Simulation summary

Q: What does rev-vdW-DF2 give for the loss of one Cl atom from adsorbed SiHCl to the Ru(0001) surface, leaving SiH* and Cl* (remark: not checked against measurements)?
A: The reaction energy (each species adsorbed separately) is -0.48 eV.